Crystal	Symmetry	Method	Remark	K0 [GPa]
Sc5Pd4Zn	P4/mmm	PET-MAD-S 1.6 (machine-learned potential)	-	93
Sc6NiGa5	Cmmm	PET-OMat-S (machine-learned potential)	-	80
V3Cr2Ru	P4/mmm	DFT-PBEsol	-	256
VMn2Al5	I4/mmm	DFT-PBEsol	-	137
ZrTiNb2Ni4Si8	I4mm	SevenNet-l3i5 (machine-learned potential)	-	181
Ca2Pd3Sb	P6_3/mmc	DFT-PBEsol	-	98
Co2FeIn	Immm	DFT-PBEsol	-	186
In4AsPSb2	I-4	DFT-r2SCAN	-	52
Mn2FeGe	F-43m	DFT-r2SCAN	doubtful	139
La2PtAs2	P6_3/mmc	DFT-PBEsol	-	95
MgScNO	P4/mmm	DFT-PBEsol	-	184
Cr2Rh3	I4/mmm	PET-OMat-S (machine-learned potential)	-	185
Y4SeS2	R-3m	PET-OMAD-S (machine-learned potential)	-	73
Pt3Ni5	R3m	MACE-MPA-0 (machine-learned potential)	-	221
SrAgAl2Si	Imm2	DFT-PBEsol	-	71
CsLiCdSe2	I-4m2	N12	-	22
Ba3ZnNi2O6	C2	PET-OMat-S+D3(BJ) (machine-learned potential)	-	84
Y2Pd4Sn	R-3m	PET-OMat-S (machine-learned potential)	-	92
InGaAl3Sb5	R3m	DFT-PBEsol	-	51
Sc2Pt5Zn	Pbam	DFT-PBEsol	-	203
Ti2NiPd	Cmmm	EAM (force field)	doubtful: it relaxed to a cell whose proportions differ from the given one's by over 8%	128
MgCdZn3Te5	R3m	DFT-PBEsol	-	45
CaH2PbO2Br2	Cm	DFT-PBEsol	-	33
MgHg2Zn2Te5	I-4m2	PET-OMat-S (machine-learned potential)	-	36